[LDA] SrAg₂Al₂ in I4/mmm, no. 139, (100) facet, 8.7 Å thick film (remark: doubtful: it includes the strain energy of another functional's geometry): γ_surf = 1.06 J m-2